Computed values

At the PBEsol + a Boltzmann size-effect model level, IrTa (Pmma) ((010) single crystal, in-plane transport perpendicular to [001], fully diffuse surface scattering (p = 0)) (remark: not checked against measurements; its bulk resistivity comes from a calculation that missed its lab check; the lattice has imaginary phonons at 295 K in one or more functionals) shows a resistivity of a 5 nm wide square wire at 295 K of 65.6 μΩ-cm, a resistivity of a 10 nm wide square wire at 295 K of 55.2 μΩ-cm and a resistivity of a 20 nm wide square wire at 295 K of 50.0 μΩ-cm. At the DFT (r2SCAN) level, a Ga atom (bonded to 4 O; 3.62 Å from the defect) at interstitial H (charge -1; as a hydroxyl; nearest metals Zn at 2.4 Å, Zn at 2.5 Å, Ga at 2.6 Å, Zn at 2.7 Å and Ga at 3.2 Å) in gallium zinc oxide (amorphous, 1 Ga per 2 Zn) (remark: such values missed their lab check; a learned potential made the glass; the structure isn't a minimum in HSE06; metals trap two of the electrons, and in HSE06 such forms are almost never as stable as charge +1; includes a lasting rearrangement of the glass) shows a ⁷¹Ga NMR quadrupolar coupling parameter C_Q of -5.9 MHz and a η (EFG) of 0.64. According to PBE0-D3(BJ)//ωB97X-D3(BJ), the reactant complex of the gas-phase abstraction MoF5 + SiCl3 → MoF4 + SiCl3F (triplet) (remark: not checked against measurements) has a ΔH_298 with respect to the isolated reactants of -22.0 kJ mol⁻¹. At the finite-field PBEsol level, those unreacted O-H bonds that were held in place (4 per cell) around the step O-HfCl3* + H2O2 → O-HfCl2(OOH)* + HCl (earlier: HfCl4 binds at O-H and loses Cl as HCl) on α-cristobalite SiO₂(101) surface with 4.9 single silanol groups per nm² (in-plane cell area of 1.6 nm²) (remark: not checked against measurements; each bond is taken as a local mode) shows a total IR absorption intensity of these bonds' stretches in the step's initial state (E-field along the surface normal) of 161 km/mol. According to transition-state theory on RPBE//r²SCAN+rVV10, the etch step (*Si)2(*SiF)SiF + CF2(g) → (*Si)(*SiF)SiF-CF2-*Si (CF2 inserting into the Si-Si back bond) on Si(100)-(2×1), with one F on each dimer atom (1.18 nm² cell) (remark: r2SCAN+rVV10 missed its lab check on barriers; a barrierless path may exist; a lower path may exist) has a log10 of the rate of passage through the TS in s⁻¹ per free site from the gas-phase reactant at 1 Torr and 25 °C of -12.4, a log10 of the rate of passage through the TS in s⁻¹ per free site from the gas-phase reactant at 1 Torr and 250 °C of -6.7 and a log10 of the rate of passage through the TS in s⁻¹ per free site from the gas-phase reactant at 1 Torr and 600 °C of -3.6. At the HISS level, As on Al's site near the interface of Al2O3 on cation-terminated In0.5Ga0.5As(001) (2.1 Å into the amorphous Al2O3 from interface 1, the upper cation-terminated (001) face of In0.5Ga0.5As against Al2O3, at a site bonded to 6 O) (remark: one site in one model; shallow levels aren't counted; includes a wider rearrangement of the stack) shows a stable charge state at the VBM of In₀.₅Ga₀.₅As of 2 e and a stable charge state for the Fermi level at the In₀.₅Ga₀.₅As conduction band minimum of 0.00 e. At the RPBE//r²SCAN+rVV10 level, the ligand transfer Cl* + SiI(CH3)3 → I* + SiCl(CH3)3, which hands I to a top Hf atom (originally bonded to 4 O and 3 Cl) on chlorinated monoclinic HfO2(-111), with 9.2 Cl per nm² (1.31 nm² cell) (remark: r2SCAN+rVV10 missed its lab check on barriers; a lower path may exist; includes a rearrangement after desorption; includes the strain of a crowded layer) shows a maximum energy climb along the path through desorption, from any state to a later one of 2.94 eV. According to ωB97M-V//r²SCAN+rVV10 with a CCSD(T) cluster correction, the reaction SnH4(g) + H* → SnH3* + H2(g) (exchange with a surface group; the two bonds swap partners) at a surface Sn atom next to Ge on H-covered Ge(001)-2×1 (2.56 nm² cell) (remark: not checked against measurements) has a pre-reaction adsorption energy, negative when bound of -0.31 eV, a reaction energy ΔE, separated reactants → separated products of -0.83 eV, a reaction energy from separated reactants to adsorbed products, before desorption of -0.89 eV and an energy cost of desorbing the gaseous product from the surface of 0.06 eV. At the r²SCAN + T-matrix and Boltzmann transport level, a substitutional cobalt impurity at the zinc site (CoZn) in ZnInGaO₄ (IGZO) (R3m) (ordered structure, charge state +1, 4 unpaired electrons, phonon-carrier scattering neglected, defect concentration 1×10²⁰ cm⁻³, directionally averaged) (remark: this method missed its lab check on dopants that give free carriers; leaves out scattering by the defect's spin or reorientation; the change in the bonds probably reaches beyond the atoms calculated; the real, disordered material conducts heat much less well) shows a lattice thermal conductivity κL at 300 K in the mass-only approximation for defect scattering of 23.9 W/(m K). At the r²SCAN + T-matrix and Boltzmann transport level, a substitutional niobium impurity at the gallium site (NbGa) in β-gallium sesquioxide (C2/m) (Ga_oct site, q = +1, 1 unpaired electron, phonon–free-carrier scattering neglected, directional average) (remark: this method missed its lab check on dopants that give free carriers; the defect's scattering is probably a little low; leaves out scattering by the defect's spin or reorientation) shows a lattice thermal conductivity at 300 K for a defect concentration of 1 × 10¹⁷ cm⁻³ of 18.7 W/(m K), a lattice thermal conductivity κL (300 K, 1e18 defects/cm³) of 18.7 W/(m K), a phonon thermal conductivity at 300 K and a defect density of 1 × 10¹⁹ cm⁻³ of 18.5 W/(m K), a κph (T = 300 K, N_def = 1 × 10²⁰ cm⁻³) of 17.0 W/(m K) and a κ_lat(300 K) at a defect concentration of 1×10²¹ cm⁻³ of 11.7 W/(m K). According to hybrid DFT (HSE06), an O vacancy near the interface of amorphous Al2O3 on ZnO(11-20) (2.1 Å into the amorphous Al2O3 from interface 1, at a site bonded to 3 Al) (remark: one site in one model; one charge is only metastable; not converged with the cell's size; a lower structure may be missing; this method missed its lab check) has a thermodynamic charge transition level ε(+2/0) referenced to the ZnO valence band maximum of 3.88 eV, a conduction band minimum of ZnO minus the (+2/0) charge transition level of -1.36 eV, a trap energy ET − EV for the +2/0 transition, with respect to the a-Al₂O₃ valence band of 3.75 eV and a CTL (+2/0) depth below the a-Al₂O₃ CBM of 1.69 eV. According to DFT (r2SCAN), AlSb (F-43m) with Mg on 6.25% of the Al sites (1.1×10²¹ cm⁻³) (periodic array of neutral dopants, at the undoped r2SCAN+rVV10 lattice) (remark: the same calculation in HSE06 missed its lab check) has a relative SOC shift of the hole optical mass in the pristine crystal under equivalent rigid-band hole doping of 28 %. According to DFT (r2SCAN), an O vacancy near the interface of SiO₂ on Si₀.₅Ge₀.₅(001) strained to Si (2-coordinate site (bonded to Si) in a-SiO₂, 4.2 Å away from interface 1, electron chemical potential at the Si₀.₅Ge₀.₅ VBM, O₂ molecules as reservoir) (remark: one site in one model; not checked against measurements) has an E^f (q = 0) of 5.52 eV. At the hybrid DFT (HSE06) level, the silicon-strontium pair (SiLa–SrLa) in hexagonal lanthanum sesquioxide (P3̄m1) (charge +1, spin 1/2, about C1 symmetry, nucleus: La with 7 O at 2.34 to 2.77 Å, 2.77 Å from the atom with the most spin) (remark: a lower, rearranged state exists; the isotropic part lacks core polarization) shows a ¹³⁹La isotropic hyperfine coupling constant of -13.1 MHz and an axial component T of the ¹³⁹La A-tensor (A∥ = a_iso + 2T) of -0.93 MHz. According to DD-PBE0 on HSE06 geometries, the aluminum-copper pair (AlZn–CuZn) in ZnO (zinc monoxide) (charge +1, spin 1/2, about Cs symmetry, nucleus: O with 1 Cu at 1.93 Å and 3 Zn at 1.97 to 1.99 Å, 1.93 Å from the atom with the most spin, mean of 2 alike) has a ¹⁷O A_iso of -14.7 MHz, a ¹⁷O anisotropic hfi parameter (A∥ − a)/2 of -10.0 MHz, an eQV_zz/h at the ¹⁷O nucleus of -0.91 MHz and a ∫(ρ↑ − ρ↓) dV over the atom's Voronoi cell of 0.054 electrons. According to hybrid DFT (HSE06), a substitutional palladium impurity at the cadmium site (PdCd) in wurtzite cadmium monosulfide (P6₃mc) has a minimum Pd–S interatomic distance in charge state +1 of 2.38 Å, an off-center displacement of Pd (charge state +1) of 0.02 Å, a minimum Pd–S interatomic distance in charge state -1 of 2.37 Å and an off-center displacement of Pd (charge state -1) of 0.53 Å.